Computed values

mTASK gives wolframite-type MgWO₄ ((001) plane strained biaxially by +1%, remaining dimensions unchanged) (remark: doubtful) a hole effective mass (harmonic mean over directions) of 2.609 m_0.